Bi3PtO7 (C2221) was studied in DFT-HSE06, where its theoretical band gap equals 0.00 eV. tetragonal Bi2 Mg1 Rb2 Yb1 (No. 115) was studied in r²SCAN+rVV10, where its theoretical band gap equals 0.11 eV. Within DFT-HSE06, trigonal Ag1 Ba1 F6 Li1 (No. 149) is found to have a theoretical band gap of 2.98 eV. Within DFT-HSE06, tetragonal Au1 Cs2 I4 (No. 123) is found to have a theoretical band gap of 0.90 eV. Within DFT-HSE06, CsNb3SBr7 (P21/c) is found to have a theoretical band gap of 0.00 eV. tetragonal As2 Ba1 Ge1 (No. 122) was studied in DFT-HSE06, where its theoretical band gap equals 0.55 eV. Within GW (G0W0@r²SCAN), cubic ordered Mg0.25Cd0.75Se (No. 215) is found to have a theoretical band gap of 2.38 eV. Within DFT-HSE06, CaZr4N6 (Cmcm) is found to have a theoretical band gap of 1.52 eV. triclinic C7H8O2S (No. 2) was studied in r²SCAN+rVV10, where its theoretical band gap equals 2.80 eV. Within DFT-HSE06, tetragonal Nd2 Ni1 O4 (No. 139) (remark: 4f levels left out) is found to have a theoretical band gap of 2.41 eV. Within DFT-HSE06, monoclinic Ba1 Cd1 P1 (No. 12) is found to have a theoretical band gap of 0.87 eV. monoclinic La4 N2 S1 Se2 (No. 12) was studied in DFT-HSE06, where its theoretical band gap equals 1.64 eV. Within DFT-r2SCAN, hexagonal Au9 Bi2 Ca1 (No. 194) is found to have a theoretical band gap of 0.00 eV. trigonal Ba3 S1 Te2 (No. 164) was studied in DFT-HSE06, where its theoretical band gap equals 2.30 eV. tetragonal Ca1 N1 Rh1 Si1 (No. 129) was studied in DFT-HSE06, where its theoretical band gap equals 0.00 eV. Within r²SCAN+rVV10, monoclinic Br8 Ca1 Ga2 (No. 12) is found to have a theoretical band gap of 3.51 eV.